| formula | system | theory | remark | integrated IR absorption intensity per cell, summed over both in-plane polarisations [km/mol] |
|---|---|---|---|---|
| amorphous SiO₂ surface with 4.1 OH groups per nm² | band of the rock of CH3 bonded to N (one mode per cell) at the reacting site after the step O-H* + (O)2Hf(NEtMe)2* → (O)3Hf(NEtMe)* + HNEtMe (earlier: Hf(NEtMe)4 binds at O-H and loses NEtMe as HNEtMe, then the grafted group loses NEtMe as HNEtMe to another O-H), lateral cell size 1.5 nm² | PBEsol | not checked against measurements; one small patch, and a learned potential made the glass; the product may have lower forms; rough, from few k-points | 2.6 |